First-principles data

Calculations on the Be-N pair (Be$_{\mathrm{B}}$–N$_{\mathrm{B}}$) in h-BN in P6$_3$/mmc (at the measured lattice, charge 0, spin 1/2, about Cs symmetry, nucleus: Be with 3 N at 1.53 to 1.59 Å, part of the defect, 2.55 Å from the atom with the most spin) with HSE06 hybrid DFT yield a ⁹Be isotropic hyperfine interaction constant a of 1.09 MHz, an axial component b of the beryllium-9 hyperfine tensor (A∥ = A$_{iso}$ + 2b) of -0.50 MHz, an e²qQ/h (⁹Be) of 2.32 MHz, a quadrupolar asymmetry parameter η$_Q$ of 0.42, a net spin within the atom's Voronoi cell of 0.010 electrons and a local s-channel spin population (PAW-sphere projection) of -0.001 electrons.